First-principles data

SmPdSb2 (P4/nmm, #129)
functional: r²SCAN
resistivity–mean free path product along the worst axis: 40.3 ×10⁻¹⁶ Ω m²

Ti4MnRu3 (P4/mmm, #123)
functional: r²SCAN
resistivity–mean free path product along the worst axis: 40.9 ×10⁻¹⁶ Ω m²
spin polarization of the current: -22 %